DFT results

interstitial O near the interface of amorphous HfO2 on amorphous InGaZn4O7, 0.5 Å into the amorphous InGaZn4O7 from interface 1, bonded to 2 O at charge +2, bonded to 2 Hf + 1 Zn at charge -2
functional: TASK
remark: one site in one model; a metastable level in HSE06; the glass itself may hold the carrier; includes a wider rearrangement of the stack; the defect moves or rebonds away from this site; the same calculation in HSE06 missed its lab check
-1/-2 CTL referenced to the VBM of amorphous InGaZn4O7: 0.87 eV

interstitial O near the interface of amorphous Al2O3 on amorphous InGaZn4O7, 0.3 Å into the amorphous Al2O3 from interface 2, bonded to 3 Al at charge 0, bonded to 3 Al at charge -2
functional: TASK
remark: one site in one model; a metastable level in HSE06; the defect moves or rebonds away from this site; not converged with the cell's size; the same calculation in HSE06 missed its lab check
0/-1 CTL referenced to the VBM of amorphous InGaZn4O7: 0.68 eV
-1/-2 CTL referenced to the VBM of amorphous InGaZn4O7: 0.41 eV